DFT results

| Crystal | Space group | Theory | V/N [Å3/atom] |
|---|---|---|---|
| CsAlS2 | C2/c | r²SCAN | 31.3 |
| Al6MgNaTe10 | P1 | r²SCAN+rVV10 | 31.9 |
| UCs2O4 | I4/mmm | r²SCAN+rVV10 | 20.2 |
| AlGaCu2Te4 | I-4 | r²SCAN | 27.4 |
| Zn8Al8BiAs7S8 | Cm | r²SCANh | 21.7 |
| Ga2BeSiN4 | I-4 | r²SCAN | 9.7 |
| Ba3Ti2Nb2O12 | R3m | HSE06 | 13.6 |
| Mg5RuTe36O78 | P3 | r²SCAN | 14.4 |